{"compound": "InGaZnO4 in a low-density amorphous state at 4.75 g/cm³", "system": "Zn atom (neighbours O at 1.89, 1.91, 1.96 and 2.16 Å; nearest metal In at 3.10 Å; 4.48 Å from the defect) at interstitial H (charge 0; as H on metal; nearest metals Zn at 1.7 Å, In at 2.6 Å, In at 2.8 Å, In at 3.0 Å and Ga at 3.2 Å)", "method": "r²SCAN", "remark": "a learned potential made the glass; the structure isn't a minimum in HSE06; this form is never the stable one in HSE06", "local s spin magnetization inside the PAW sphere [electrons]": 0.000, "p contribution to the atom's net spin in its projector augmented-wave (PAW) sphere [electrons]": 0.003, "local d spin magnetization in the PAW sphere [electrons]": 0.005}